We ran LDA on WLaMgCaO<sub>6</sub> [Cm, No. 8] (remark: doubtful: it includes the strain energy of another functional's geometry) and found that its formation energy from the elements is -2.96 eV/atom.
When Na<sub>3</sub>K<sub>3</sub>Sb<sub>2</sub>AsH<sub>3</sub> [R3, No. 146] is calculated with r2SCAN+D3(BJ)-ATM (remark: doubtful: it includes the strain energy of another functional's geometry), the formation energy from the elements is -0.40 eV/atom.
We ran SCAN on ZrCuAuZn [F-43m] (remark: doubtful: it includes the strain energy of another functional's geometry) and found that its formation energy from the elements is -0.47 eV/atom.
When RuV<sub>2</sub>Ti [F-43m, No. 216] is calculated with vdW-DF-cx, the formation energy from the elements is -0.28 eV/atom.
We ran PET-OMat-S (machine-learned potential) on Cu<sub>2</sub>LiSb<sub>2</sub> [I4/mmm, No. 139] and found that its formation energy from the elements is -0.05 eV/atom.
We ran r2SCAN on Al<sub>5</sub>Ga<sub>2</sub>P<sub>4</sub>Sb<sub>3</sub> [R3m, No. 160] and found that its formation energy from the elements is -0.42 eV/atom.
When ZnPtSc [Cmcm, No. 63] is calculated with r2SCAN, the formation energy from the elements is -1.03 eV/atom.
We ran PBEsol+D3(BJ) on AgMg3Zn2 [Amm2] and found that its formation energy from the elements is -0.11 eV/atom.
When CuAg<sub>2</sub>PSe<sub>4</sub> [I-4, No. 82] is calculated with LDA, the formation energy from the elements is -0.07 eV/atom.
When GaAlB2As4 [Cm] is calculated with PBEsol, the formation energy from the elements is -0.06 eV/atom.
We ran r2SCAN on MoWNbTa [P4mm, No. 99] and found that its formation energy from the elements is -0.12 eV/atom.
When GaPtPdTi [F-43m, No. 216] is calculated with r2SCAN, the formation energy from the elements is -0.79 eV/atom.